Calculated properties

Compound & System & Method & Remark & Result \\
\hline
Ni(EtCp)2 adsorbed on hydroxylated α-Al2O3(0001), with 15.3 bridging OH per nm² & intact molecule, surface coverage 0.73 nm^-2 & r²SCAN+rVV10 & - & d_min(H_ads···O_surf), nonbonded 2.14 Å; largest change in nickel-carbon bond length on adsorption 0.022 Å \\
C2H4 adsorbed on amorphous SiO2 with 4.1 Si-CH3 per nm² & coverage 0.69 per nm², intact & r²SCAN+rVV10 & one small patch, and a learned potential made the glass; at best metastable, as a reacted form is lower in r2SCAN+rVV10 & d_min(H_ads···O_surf), nonbonded 2.78 Å; largest change in carbon-hydrogen bond length on adsorption 0.002 Å; largest change in C-C bond length on adsorption 0.001 Å \\